* Mo [Im-3m], Y on Mo's site: LAK + defect scattering theory specific residual resistivity (dilute limit) 3.70 μΩ cm per at.%